{"formula": "rhombohedral Sc2NS", "sg": "R3m", "xc": "r2SCAN", "ρ(300 K) [micro-ohm cm]": 42.3}
{"formula": "tetragonal Hf2Ti2N3", "sg": "I4/mmm", "xc": "r2SCAN", "ρ(300 K) [micro-ohm cm]": 42.5}
{"formula": "orthorhombic PtAu2", "sg": "Cmcm", "xc": "PBEsol", "ρ(300 K) [micro-ohm cm]": 3.8}
{"formula": "tetragonal LuSi2", "sg": "I4_1/amd", "xc": "r2SCAN", "ρ(300 K) [micro-ohm cm]": 31.1}
{"formula": "CoNi3Si8", "sg": "Pm-3m", "case": "-1.5% uniaxial strain along [110]", "xc": "r2SCAN", "ρ(300 K) [micro-ohm cm]": 7.5}
{"formula": "orthorhombic VAl2", "sg": "Cmmm", "case": "fixed TiAl2 cell", "xc": "PBEsol", "ρ(300 K) [micro-ohm cm]": 42.8}
{"formula": "cubic ZrCu3S4", "sg": "P-43m", "case": "fixed TiCu3S4 cell", "xc": "PBEsol", "ρ(300 K) [micro-ohm cm]": 78.2}
{"formula": "orthorhombic Cu2IrAg", "sg": "Pmmm", "case": "fixed Ru2IrAg cell", "xc": "PBEsol", "ρ(300 K) [micro-ohm cm]": 19.9}
{"formula": "orthorhombic ordered Nb0.5Ta0.5B", "sg": "Pmc2_1", "xc": "PBEsol", "ρ(300 K) [micro-ohm cm]": 11.3}
{"formula": "tetragonal Hf2NbGa", "sg": "P4/mmm", "xc": "r2SCAN", "ρ(300 K) [micro-ohm cm]": 42.3}
{"formula": "TiNb2AlC2", "sg": "P63/mmc", "xc": "PBEsol", "ρ(300 K) [micro-ohm cm]": 20.6}
{"formula": "Mg3Cu3In", "sg": "R-3m", "case": "on the lattice of Mg3Rh3In", "xc": "r2SCAN", "ρ(300 K) [micro-ohm cm]": 7.7}
{"formula": "orthorhombic WMoRu5Cu", "sg": "Amm2", "xc": "r2SCAN", "ρ(300 K) [micro-ohm cm]": 29.5}
{"formula": "orthorhombic PdCu3", "sg": "Cmcm", "case": "fixed PdZn3 cell", "xc": "r2SCAN", "ρ(300 K) [micro-ohm cm]": 5.0}
{"formula": "rhombohedral HfZrGeP", "sg": "R3m", "xc": "PBEsol", "ρ(300 K) [micro-ohm cm]": 57.4}
{"formula": "RuRh3Al4", "sg": "Pmmm", "xc": "r2SCAN", "ρ(300 K) [micro-ohm cm]": 3.0}